First-principles data

formula & case & method & remark & result \\
\hline
the gas-phase oxidative addition Ru(CH3)Cp(CO) + CH3OH → RuH(CH3O)(CH3)Cp(CO) & - & ωB97X-D3(BJ) & the path may end in a higher isomer of the product & O–H distance in the product (broken bond) 3.29 Å; Mayer bond order between the formerly bonded O and H atoms in the product 0.00; Ru-O distance in the product (new bond) 2.03 Å; Ru–O Mayer bond order in the product (new bond) 0.74; Ru-H distance in the product (new bond) 1.56 Å; Ru–H Mayer bond order in the product (new bond) 0.77 \\
the gas-phase oxidative addition Rh(hfac)(CO)2 + H2O → RhH(hfac)(OH)(CO)2 & hfac: hexafluoroacetylacetonate & ωB97X-D3(BJ) & - & O–H distance in the product (broken bond) 2.52 Å; Mayer bond order between the formerly bonded O and H atoms in the product 0.00; Rh-O distance in the product (new bond) 1.96 Å; Rh–O Mayer bond order in the product (new bond) 0.89; Rh-H distance in the product (new bond) 1.53 Å; Rh–H Mayer bond order in the product (new bond) 0.91 \\
gas-phase oxidative addition Ru(cod)(CO)2 + H2O → RuH(cod)(OH)(CO)2 & cod: 1,5-cyclooctadiene & ωB97X-D3(BJ) & - & O–H distance in the product (broken bond) 2.50 Å; Mayer bond order between the formerly bonded O and H atoms in the product 0.00; Ru-O distance in the product (new bond) 2.09 Å; Ru–O Mayer bond order in the product (new bond) 0.73; Ru-H distance in the product (new bond) 1.58 Å; Ru–H Mayer bond order in the product (new bond) 0.89 \\
reactant complex (RC) of the oxidative addition Mo(CH2CHCHCH2)2(g) + H2O(g) → MoH(CH2CHCHCH2)2(OH)(g) & on the triplet surface & ωB97X-D3(BJ) & - & interatomic distance R(O-H) for the bond cleaved during the reaction 0.97 Å; Mayer bond order (MBO) of the O–H bond cleaved during the reaction 0.95; distance between the Mo and O atoms that become bonded in the reaction 2.32 Å; Mo-O MBO (bond formed on reaction) 0.28; distance between the Mo and H atoms that become bonded in the reaction 2.71 Å; Mo-H MBO (bond formed on reaction) 0.00 \\
gas-phase oxidative addition NbCp(CO)3 + H2O → NbHCp(OH)(CO)3 & - & ωB97X-D3(BJ) & - & O–H distance in the product (broken bond) 2.48 Å; Mayer bond order between the formerly bonded O and H atoms in the product 0.00; Nb-O distance in the product (new bond) 2.03 Å; Nb–O Mayer bond order in the product (new bond) 0.91; Nb-H distance in the product (new bond) 1.80 Å; Nb–H Mayer bond order in the product (new bond) 0.91 \\